Computed values

Compound & Space group & Case & Theory & Remark & Result \\
\hline
Ag2ZnTiS4 & I-4 & - & DFT-r2SCAN & - & lowest optical phonon frequency at Γ (imaginary shown as negative) 36.16 cm^-1 \\
ZrGaAl2 & I4/mmm & at 5 GPa & DFT-r2SCAN & doubtful & lowest optical phonon frequency at Γ (imaginary shown as negative) 78.51 cm^-1 \\
Ca3N2 & P-3m1 & - & DFT-HSE06 & - & lowest optical phonon frequency at Γ (imaginary shown as negative) 127.7 cm^-1 \\
Sn4TiS4Se6 & P3m1, #156 & - & rVV10 & - & lowest optical phonon frequency at Γ (imaginary shown as negative) -51.91 cm^-1 \\
InGaPAs & P3m1 & +1.6% biaxial strain in the (10-10) plane, other dimensions held & DFT-PBEsol & - & lowest optical phonon frequency at Γ (imaginary shown as negative) 33.81 cm^-1 \\
Nb4Mo intermetallic & I4/m, #87 & biaxial ε∥ = -0.5%, (001) plane & DFT-PBEsol & - & lowest optical phonon frequency at Γ (imaginary shown as negative) 166.8 cm^-1 \\
CsCdCl3 (cesium cadmium chloride) & P63/mmc, #194 & fixed FrCdCl3 cell & DFT-PBEsol & - & lowest optical phonon frequency at Γ (imaginary shown as negative) 12.97 cm^-1; relative permittivity εr (electronic contribution, averaged over directions) 3.037; polarization-averaged long-wavelength refractive index 1.743; optical birefringence (extraordinary minus ordinary) 0.065 \\
CaZnO2 & Cmcm & - & DFT-PBEsol & - & lowest optical phonon frequency at Γ (imaginary shown as negative) -55.15 cm^-1; relative permittivity εr (electronic contribution, averaged over directions) 4.339; polarization-averaged long-wavelength refractive index 2.083 \\